{"formula": "tetragonal Al2Ru5Ta2Ti(110)", "sg": "#123", "case": "8.7 Å thick layer", "xc": "HSE06", "electron work function [eV]": 4.67}